{"compound": "Sr4As2ClBr", "space_group": "P2/m", "system": "+2% biaxial strain in the (100) plane", "method": "r2SCAN", "longest Cl–neighbour distance in the first coordination sphere [Å]": 3.335, "relative change in the (100) interplanar spacing [%]": -1.755}
{"compound": "ZrTl2Cl4IBr", "space_group": "Cm", "system": "+3% biaxial strain parallel to (001)", "method": "r2SCAN", "longest Cl–neighbour distance in the first coordination sphere [Å]": 2.469, "relative change in the (001) interplanar spacing [%]": -2.781}
{"compound": "Ba3Sr3P3ICl2", "space_group": "Cm", "system": "-1.2% biaxial strain in the (001) plane", "method": "HSE06", "longest Cl–neighbour distance in the first coordination sphere [Å]": 3.523, "relative change in the (001) interplanar spacing [%]": 0.986}
{"compound": "AgNa2Cl3", "space_group": "Immm", "system": "-2% biaxial strain parallel to (001)", "method": "HSE06", "longest Cl–neighbour distance in the first coordination sphere [Å]": 2.827, "relative change in the (001) interplanar spacing [%]": 1.970}
{"compound": "NBrCl", "space_group": "P-1", "system": "+1.6% biaxial strain parallel to (100)", "method": "HSE06+D3", "longest Cl–neighbour distance in the first coordination sphere [Å]": 2.372}
{"compound": "HfK2Cl2I4", "space_group": "C2/m", "system": "-1.2% [001] uniaxial strain", "method": "r2SCAN", "longest Cl–neighbour distance in the first coordination sphere [Å]": 2.427, "average transverse strain [%]": 0.354}
{"compound": "K4HClBr2", "space_group": "P2/m", "system": "+1.5% biaxial strain parallel to (001)", "method": "r2SCAN", "longest Cl–neighbour distance in the first coordination sphere [Å]": 3.146, "relative change in the (001) interplanar spacing [%]": -1.436}
{"compound": "C2H3AgClN", "space_group": "P21/m", "system": "under 3 GPa", "method": "r²SCAN+D3(BJ)", "longest Cl–neighbour distance in the first coordination sphere [Å]": 2.525, "relative volume change [%]": -12.76}
{"compound": "InNa3I2Cl4", "space_group": "P-1", "method": "HSE06", "longest Cl–neighbour distance in the first coordination sphere [Å]": 3.031}
{"compound": "PtCl3I", "space_group": "C2/m", "system": "-2.4% biaxial strain in the (001) plane", "method": "rVV10", "longest Cl–neighbour distance in the first coordination sphere [Å]": 2.460, "relative change in the (001) interplanar spacing [%]": 2.701}
{"compound": "MoLuO4Cl", "space_group": "P-1", "system": "+2% biaxial strain parallel to (001)", "method": "r2SCAN", "longest Cl–neighbour distance in the first coordination sphere [Å]": 2.691, "relative change in the (001) interplanar spacing [%]": -1.722}
{"compound": "PbSnCl4", "space_group": "P-1", "method": "r2SCAN", "longest Cl–neighbour distance in the first coordination sphere [Å]": 3.408}